An atomically thin sheet of WSnS4 (Pmmn, #59) (1 layer) was studied in HSE06 hybrid DFT, where its calculated bandgap energy equals 0.00 eV. A (10-10) slab of Hf6GaP2 (P-62m, #189) (18.5 Å film) was studied in r2SCAN+SOC, where its density of states N(E) averaged over approximately EF ± 0.2 eV equals 0.590 states/eV per atom. Au2Sn2Sb (Cmc21, #36) was studied in DFT (PBEsol) (remark: without LO-TO splitting), where its highest-frequency Γ mode without LO–TO splitting equals 161 cm-1. Within r2SCAN meta-GGA, a substitutional Co impurity at the Pd site in TiPdTe4 (P-3m1, #164) (1 in 4) is found to have a density of states N(E) averaged over approximately EF ± 0.4 eV of 0.473 states/eV per atom.